DFT results

Within DFT-r2SCAN, an In atom (bonded to 5 O; 3.37 Å from the defect) at interstitial H (charge +1; as a hydroxyl; nearest metals Ga at 2.4 Å, In at 2.6 Å, In at 2.7 Å, In at 2.8 Å and In at 3.1 Å) in amorphous In-Ga oxide (In:Ga = 3:1) (remark: such values missed their lab check, which had only other elements; a learned potential made the glass) is found to have a quadrupole coupling C_Q of ¹¹⁵In of -353 MHz and a field-gradient asymmetry η of 0.57.